DFT results

Compound  Symmetry  System  Theory  Remark  Result  expt.
AlGaInN3  P3m1, no. 156  neutral Ga vacancy defect (Vac(Ga)) (site 1 of 2), supercell size: 36 atoms  DFT (PBEsol)  doubtful: the moment doesn't fit the electron count, so bands are partly filled on this k-mesh  net spin moment of the cell 2.186 μB; largest spin moment on one atom 0.484 μB  -
FeNi3  Pmmn, no. 59  (100) slab, film 8.0 angstroms in thickness  DFT (PBEsol)  -  surface energy 2.36 J/m²  -
Y2ScAlN4  R3m  (11-20) surface, 4.9 Å film  DFT (PBEsol)  -  surface energy 2.51 J/m²  -
Au2In3Sn  R3m  -  DFT (PBE)  -  volume 25.7 Å³ per atom  -
ordered InTe0.5S0.5  -  isolated sheet  DFT-LDA  doubtful  electron affinity 4.53 eV  -
MnBe3  Pm-3m, no. 221  (111) slab, film 7.4 angstroms in thickness  DFT-LDA  -  magnetic moment 0.00 μB per atom  -
PtRu2  R32, no. 155  Pd at the Ru position (Pd(Ru)) (next to 6 Pt and 6 Ru), 1 out of 16  DFT-LDA  doubtful: it includes the strain energy of another functional's geometry  substitution energy 0.51 eV  -
GaAlP2  P3m1  (11-20) surface, 3.8 Å film  DFT (PBEsol)  -  ionization energy 5.89 eV  -
ordered Zn1.5Cd0.5SnO4  Pm, no. 6  -  DFT (PBE)  doubtful: it includes the strain energy of another functional's geometry  energy of mixing from Cd2SnO4 and Zn2SnO4 in the Pbam structure 37.89 meV/atom  -
SiO2  Cc, no. 9  (010) slab, film 4.4 angstroms in thickness  MACE-MPA-0 (machine-learned potential)  -  surface energy 0.57 J/m²  SiO2 (phase not stated): mean surface energy = 0.307 J/m² (silica)
Pt2Se3Te  -  neutral Te-on-Pt antisite (next to 6 Se) in a sheet, 24-atom cell, from the pure elements  DFT (PBE)  doubtful: it includes the strain energy of another functional's geometry  formation energy 1.54 eV  -
ordered Ta0.5Nb1.5O5  Cm, no. 8  -  DFT (PBE)  doubtful: it includes the strain energy of another functional's geometry  energy of mixing from Ta2O5 and Nb2O5 in the Cmmm structure -0.565 meV/atom  -
AlCu2ScO4  C2/m, no. 12  (010) slab, film 7.6 angstroms in thickness  DFT (PBEsol)  -  ionization energy 4.33 eV  -
ordered InP0.5Sb0.5  R3m, no. 160  -  DFT (PBEsol)  -  volume 29.6 Å³ per atom  -
PbMgO2  P4mm, no. 99  isolated sheet, 2-layer-thick film  HSE06@PBE  doubtful  ionization energy 5.45 eV  -
ordered AlP0.5As0.5  R3m, no. 160  -  DFT (PBE)  -  elastic constant C13 37.62 GPa; elastic constant C33 148.8 GPa; elastic constant C44 38.12 GPa; Poisson's ratio (Hill average) 0.258; Vickers hardness (empirical estimate) 6.509 GPa; longitudinal speed of sound in a polycrystal 6.650 km/s  -